MACE-MPA-0 (machine-learned potential) run on Sc4SeTe2S3, two-dimensional crystal finished: mixing enthalpy ΔH_mix with respect to Sc4SeTe5 and Sc4SeS5 in the same 2D structure = 29.34 meV atom⁻¹